DFT results

YZr3 [P4/mmm]
functional: HSE12
calculated band gap: 0.00 eV